Formula & Symmetry & Theory & Result \\
\hline
zinc-blende boron monophosphide & F$\bar{4}$3m, cubic & PBEsol & rise of pressure for each kelvin at fixed volume and 300 K by PBEsol 1.50 MPa/K; absolute value of the mean linear thermal expansion at 300 K by PBEsol 3.0 10⁻⁶/K \\
intermetallic LiMgIrAl & F$\bar{4}$3m, cubic & phonons alone in r2SCAN, at 300 K & mean free path of electrons at 300 K in r2SCAN 17.1 nm \\
molybdenum silicide (Mo$_{3}$Si$_{2}$) & P4/mbm, tetragonal & r2SCAN & volume 14 Å³/atom \\
strontium manganese copper arsenide (Sr$_{2}$Mn$_{2}$CuAs$_{3}$) & P6$_{3}$/mmc, hexagonal & r2SCAN & largest atomic moment 4.07 μB; magnetisation 0.00 T; lead of parallel spins over the best other order -299 meV per magnetic atom \\
LiBiO2 & C2/c & r2SCAN & density-of-states mass of the electrons 2.08 mₑ; electron mass in the lightest direction 0.25 mₑ; electron mass in the heaviest direction 24.83 mₑ; electrons' distance to the next band at their edge 0.07 eV; density-of-states mass of the holes 4.30 mₑ; hole mass in the lightest direction 1.46 mₑ \\
lithium copper thorium iodide (LiCuThI$_{6}$) & P3, trigonal & vdW-DF-cx & calculated least direct gap 2.41 eV \\
intermetallic Sc$_{2}$Ni$_{2}$In & P4/mbm, tetragonal & r2SCAN, from the Fermi surface & mean plasma frequency 3.43 eV \\
TbVO$_{4}$ (terbium orthovanadate) & I4$_{1}$/amd, tetragonal & r2SCAN & static dielectric constant 11 \\
AgMnIO$_{6}$ & P312, trigonal & r2SCAN+U & electron effective mass 0.62 m_e \\
Sr2TaSbO6 & P21/c & r2SCAN & hole mass in the heaviest direction 0.54 mₑ; holes' distance to the next band at their edge 0.00 eV; electrons' least distance to the next band, among the states near their edge 0.14 eV; holes' least distance to the next band, among the states near their edge 0.00 eV; distance from the electrons' edge to the other spin's 0.00 eV; distance from the holes' edge to the other spin's 0.00 eV \\
HgCdI4 & C2/m & HSE06+D3 & volume 34 Å³/atom \\
LuSeS & P4/nmm & vdW-DF3-opt2 & volume 20 Å³/atom \\
intermetallic Hf$_{3}$Al$_{2}$ & P4$_{2}$/mnm, tetragonal & PBEsol & mean linear thermal expansion at 300 K in the full quasi-harmonic approximation by PBEsol 9.1 10⁻⁶/K; share of the other modes' expansion at 300 K that stiffening modes cancel, by PBEsol 0.0 % \\
Cd$_{9}$Te$_{8}$Cl$_{2}$ & C2, monoclinic & r2SCAN+rVV10 & density 5.38 g/cm³; energy above competing phases 52 meV/atom; cohesive energy 2.43 eV/atom \\
SrGa2Se4 & I422 & HSE06 & calculated least direct gap 2.98 eV \\
β-molybdenum diboride & - & anisotropic Eliashberg theory in r2SCAN & superconducting temperature by anisotropic Eliashberg theory in r2SCAN 0.9 K \\